Simulation summary

* Pt-doped Cu Σ5 (310)[001] symmetric tilt grain boundary (fcc), solute concentration at the boundary of 1 atom/0.81 nm²: RPBE (remark: only its sign in r2SCAN was checked against measurements) Rice-Wang change in work of separation per solute atom, solute left in its as-cleaved position (negative if embrittling) 0.37 eV
* ruthenium on Sc sites in the Al3Sc(111) / Ta-terminated WC-type TaN(0001) coincidence interface, one solute atom per 0.87 nm², with TaN strained -1.6% and -1.6% to fit a 1:4 surface-cell match at 0° rotation: r²SCAN (remark: this method missed its lab check; an idealized interface, with no sites tried inside the TaN; the host has moments that may be an artifact; the conductor would break within itself first) Rice-Wang change in work of separation per solute atom, solute on the Al3Sc fracture surface (negative if embrittling) -0.17 eV, ΔW_sep/A, solute on the Al3Sc fracture surface -0.03 J m⁻²
* interstitial B at the coincidence heterointerface joining Al-terminated θ-phase CuAl2(001) to N-terminated WC-structured TaN(0001), one solute atom per 1.08 nm², with TaN strained 0.1% and -3.7% to fit a 3:15 surface-cell match at 15° rotation: r²SCAN (remark: this method missed its lab check; an idealized interface, with no sites tried inside the TaN; may depend strongly on the coverage; the conductor would break within itself first; the fracture surfaces are metastable) Rice-Wang change in work of separation per solute atom, solute on the TaN fracture surface (negative if embrittling) -2.35 eV, ΔW_sep/A, solute on the TaN fracture surface -0.35 J m⁻²
* Al at the Σ3 (111)[1-10] symmetric tilt grain boundary in bcc W, one solute atom per 0.70 nm²: r²SCAN (remark: only its sign was checked against measurements) Rice-Wang change in work of separation per solute atom, solute left in its as-cleaved position (negative if embrittling) -0.98 eV, ΔW_sep per unit area, no solute redistribution after cleavage -0.23 J m⁻²
* Si segregant at the N-terminated Mo(110)/WC-type TaN(0001) coincidence interface, one solute atom per 1.05 nm², with TaN strained 1.4% and -0.7% to fit a 15:14 surface-cell match at 0.4° rotation: RPBE (remark: the same calculation in r2SCAN missed its lab check; an idealized interface, with no sites tried inside the TaN; the fracture surfaces are metastable) Rice-Wang change in work of separation per solute atom, solute on the TaN fracture surface (negative if embrittling) -0.70 eV
* Mg at the Σ5 (001) twist GB in fcc Ir, solute concentration at the boundary of 1 atom/0.74 nm²: RPBE (remark: only its sign in r2SCAN was checked against measurements) effect of solute on work of separation, per solute atom, Rice-Wang (positive = cohesion-enhancing, negative = embrittling), ground-state solute site on either fracture surface -0.43 eV
* Au at the Cu(111)/Ta2N(0001) coincidence interface (trigonal Ta2N, Ta-terminated), one solute atom per 0.72 nm², with Ta2N strained -1.2% and -1.2% to fit a 13:9 surface-cell match at 13.9° rotation: RPBE (remark: the same calculation in r2SCAN missed its lab check; an idealized interface, with no sites tried inside the Ta2N; the conductor would break within itself first) change in ideal work of separation per segregant atom, Rice-Wang thermodynamic model, segregant on the Cu fracture surface (negative if embrittling) -0.30 eV
* magnesium atom replacing aluminum at the Σ3 [1-10](111) symmetric tilt grain boundary in NiAl of CsCl type, solute concentration at the boundary of 1 atom/0.57 nm²: RPBE (remark: not checked against measurements; the fracture surfaces are metastable) effect of solute on work of separation, per solute atom, Rice-Wang (positive = cohesion-enhancing, negative = embrittling), ground-state solute site on either fracture surface -0.66 eV